Simulation summary

| compound | case | functional | remark | Arrhenius activation energy for reaction from the adsorbed state (250 °C) [eV] | log10 of the rate constant from the adsorbed state in s⁻¹ at 250 °C | common logarithm of the rate coefficient for the reverse process (per second) at 250 °C | −kB d ln k_des/d(1/T) of the gaseous product at 250 °C [eV] | log10[k_des(product) (s⁻¹)] at 250 °C | log10 of the reaction probability at 250 °C |
|---|---|---|---|---|---|---|---|---|---|
| model SiOCH: methylated a-SiO2, 2.8 Si-CH3 nm⁻², 1.4 OH nm⁻² | reaction C4H7O2* + H2 → nPrCOOH + H* at a full inhibitor layer of butanoic acid (bound by nPrCOOH + OH* → C4H7O2* + H2O; 0.7 per nm²), surface cell area 1.45 nm², p = 10 Pa | transition-state theory on ωB97M-V//r2SCAN+rVV10 | r2SCAN+rVV10 missed its lab check on layers' densities and losses; one patch of a glass that a learned potential made; the slab may have a lower form | 1.71 | -7.0 | 3.0 | 0.56 | 11.3 | -19.0 |